Computed values

r2SCAN gives the (101̄3) surface of PtHg intermetallic (#191) a work function of 4.95 eV.